DFT results

| Formula | Space group | System | Method | Result |
|---|---|---|---|---|
| TaNiP | Pnma | (210) surface, no spin | r2SCAN meta-GGA | E_surf 1.72 J m⁻² |
| In2O4Pd | P21/c | - | r2SCAN+rVV10 | formation energy per atom -1.47 eV per atom |